LiPbF3 (R3c); r²SCAN+rVV10; formation energy per atom -2.8 eV per atom
Ca2Bi4O7I2 (Cmm2); r²SCAN+rVV10; formation energy per atom -1.7 eV per atom
Th3C4N2 (C2/m); DFT-r2SCAN; formation energy per atom -0.8 eV per atom
H3B7O9 (C2); DFT-PBE; formation energy per atom -1.9 eV per atom